Compound & Case & Theory & Remark & Result \\
\hline
a Ga dangling bond (backed by two As and one O) near the interface of Al2O3 on Ga-terminated GaAs(001) & 0.5 Å into the GaAs from interface 2, the lower cation-terminated (001) face of GaAs against Al2O3, total charge 0, reaction: Ga• + HF → Ga-F + H & LC-ωPBE & one path at one site in one model; the released atom ends up bonded, not free; not checked against measurements & relative energy of the initial state (zero: separated neutral dangling bond and HF gas molecule) 0.19 eV; ΔE$_{TS}$ vs. DB⁰ + HF(g) 0.31 eV; ΔE$_{FS}$ vs. DB⁰ + HF(g) -0.88 eV; reaction energy for infinitely separated reactants and products 0.22 eV \\
near-interface Si dangling bond backed by three O, SiO$_2$ on Si$_{0.75}$Ge$_{0.25}$(001) strained to Si & 3.6 Å into the amorphous SiO2 from interface 2, total charge 0, reaction: Si• + HF → Si-F + H & DFT-r2SCAN & one path at one site in one model; the released atom ends up bonded, not free; not checked against measurements & relative energy of the initial state (zero: separated neutral dangling bond and HF gas molecule) -0.45 eV; ΔE$_{TS}$ vs. DB⁰ + HF(g) 0.55 eV; reaction energy for infinitely separated reactants and products -1.05 eV \\
a Si dangling bond (backed by one Ge, one O and one Si) near the interface of HfO2/SiO2 on Si0.75Ge0.25(001) strained to Si & 0.6 Å into the Si0.75Ge0.25 from interface 1, the upper (001) face of Si0.75Ge0.25 against SiO2, total charge 0, reaction: Si• + HF → Si-F + H & LC-ωPBE & one path at one site in one model; the released atom ends up bonded, not free; an end point may not be fully relaxed; the reactants have a lower arrangement; not checked against measurements & relative energy of the initial state (zero: separated neutral dangling bond and HF gas molecule) -0.03 eV \\
near-interfacial dangling bond on a C atom that replaces a top-layer Si and bonds to three other C atoms in SiO$_2$-covered polar-face 4H-SiC (model 4) & 0.9 Å into the 4H-SiC from interface 1, the Si face, (0001), of 4H-SiC against SiO2, total charge 0, reaction: C• + HF → C-F + H & DFT-r2SCAN & one path at one site in one model; not checked against measurements & relative energy of the initial state (zero: separated neutral dangling bond and HF gas molecule) -0.25 eV; ΔE$_{TS}$ vs. DB⁰ + HF(g) 2.24 eV; ΔE$_{FS}$ vs. DB⁰ + HF(g) 1.46 eV; reaction energy for infinitely separated reactants and products 1.47 eV \\
near-interface Si dangling-bond defect backed by one Si and two O in SiO$_2$ on Si(110) & 1.4 Å into the amorphous SiO2 from interface 1, total charge 0, reaction: Si• + HF → Si-F + H & DFT-HSE06 & one path at one site in one model; the released atom ends up bonded, not free; not checked against measurements & relative energy of the initial state (zero: separated neutral dangling bond and HF gas molecule) 0.01 eV; ΔE$_{FS}$ vs. DB⁰ + HF(g) -1.10 eV; reaction energy for infinitely separated reactants and products -0.58 eV \\